Calculated properties

Crystal  Space group  Functional  Shear modulus of elasticity [GPa]  Modulus of elasticity [GPa]  Poisson's ratio  Crystal density [g/cc]  Bulk modulus of elasticity [GPa]  Universal anisotropy
NbSi  Pnma  r²SCAN  103  262  0.28  6.54  196  0.44